At the r2SCAN meta-GGA level, Cu<sub>5</sub>Y<sub>3</sub> [#63] shows an enthalpy of formation of -0.2 eV atom⁻¹.

According to r2SCAN meta-GGA, Ti<sub>8</sub>O<sub>2</sub>N<sub>3</sub> [#166] has an enthalpy of formation of -1.8 eV atom⁻¹.

At the HSE06 hybrid DFT level, lithium metagermanate [#15] shows an enthalpy of formation of -2.0 eV atom⁻¹.

According to r2SCAN meta-GGA, zinc selenite [#62] has an enthalpy of formation of -1.1 eV atom⁻¹. As measured, ZnSeO3 (phase not stated) has a formation enthalpy of -155.9 kcal/mol, or -1.352 eV/atom (298 K).

According to r2SCAN meta-GGA, Ti<sub>4</sub>Cr<sub>2</sub>Ba<sub>2</sub>O<sub>13</sub> [#12] has an enthalpy of formation of -3.2 eV atom⁻¹.

According to r2SCAN meta-GGA, Ga<sub>2</sub>Mg<sub>4</sub>Ca [#136] has an enthalpy of formation of -0.2 eV atom⁻¹.

At the r2SCAN meta-GGA level, La2CF [R-3m] shows an enthalpy of formation of -1.7 eV atom⁻¹.

According to r2SCAN meta-GGA, Sc2CS [R-3m] has an enthalpy of formation of -1.6 eV atom⁻¹.

According to r2SCAN meta-GGA, terbium iron silicide (TbFe₄Si₂) [Pnnm, no. 58] has an enthalpy of formation of -0.4 eV atom⁻¹.

At the r²SCAN+rVV10 level, InSb<sub>3</sub>Se<sub>6</sub> [#11] shows an enthalpy of formation of -0.4 eV atom⁻¹.

According to r2SCAN meta-GGA, Ag<sub>3</sub>PtK<sub>2</sub> [#166] has an enthalpy of formation of -0.1 eV atom⁻¹.

According to r2SCAN meta-GGA, AlZnAg<sub>2</sub> [#25] has an enthalpy of formation of 0.0 eV atom⁻¹.

At the r2SCAN meta-GGA level, Ga<sub>2</sub>Ti [#141] shows an enthalpy of formation of -0.5 eV atom⁻¹.

At the r²SCAN+rVV10 level, Si<sub>2</sub>TeSe<sub>2</sub> [#9] shows an enthalpy of formation of -0.1 eV atom⁻¹.

At the r2SCAN meta-GGA level, Pd<sub>9</sub>Mn<sub>2</sub>Sc [#123] shows an enthalpy of formation of -0.5 eV atom⁻¹.

At the r²SCAN+U level, Cu<sub>2</sub>GdO<sub>4</sub> [#15] shows an enthalpy of formation of -1.9 eV atom⁻¹.

At the r²SCAN+rVV10 level, BiSr<sub>3</sub>N [#221] shows an enthalpy of formation of -1.1 eV atom⁻¹.

According to r²SCAN+rVV10, Sn<sub>4</sub>Na<sub>3</sub>S<sub>8</sub> [#12] has an enthalpy of formation of -0.8 eV atom⁻¹.

At the r²SCAN+U level, AgCu6VMo5O24 [P1] shows an enthalpy of formation of -1.5 eV atom⁻¹.

According to r2SCAN meta-GGA, GaFeMn [#62] has an enthalpy of formation of -0.2 eV atom⁻¹.

According to r²SCAN+rVV10, Bi<sub>2</sub>NiTi<sub>4</sub> [#140] has an enthalpy of formation of -0.4 eV atom⁻¹.

According to r2SCAN meta-GGA, TcSi [P213] has an enthalpy of formation of -0.5 eV atom⁻¹.

According to r2SCAN meta-GGA, ThCr2Si2-type Co<sub>2</sub>LaP<sub>2</sub> has an enthalpy of formation of -1.0 eV atom⁻¹.

At the r2SCAN meta-GGA level, Zr4N [Cmce] shows an enthalpy of formation of -0.8 eV atom⁻¹.